We ran a mean-field microkinetic model on rev-vdW-DF2 (worse than guessing on published processes) on thermal ALD of TiAl on Al-terminated γ-TiAl(110) using Ti(CH3)Cl3 followed by AlH(CH3)2 (doses: 10 Pa for 2 s then 100 Pa for 10 s, with 5 s purges) (remark: this model missed its lab check; growth from the precursor alone may be false; the model has no sink for the precursor's carbon, so any that stays limits growth; some by-products' volatility is assumed; saturation is unsure, as dense layers rebuild the surface; the cycles deposit an excess of the co-reactant's metal, off the film's composition, with solid TiC favoured; the amount may depend on the film's assumed reach; the co-reactant alone keeps depositing its own metal; the precursor alone deposits more if its residues can form a compound) and found that its net areal density of Al atoms added per cycle at 300 °C is 85 atoms/nm², its net areal density of Ti atoms added per cycle at 300 °C is 28 atoms/nm², its net areal density of Al atoms added per cycle at 400 °C is 200 atoms/nm² and its net areal density of Ti atoms added per cycle at 400 °C is 24 atoms/nm².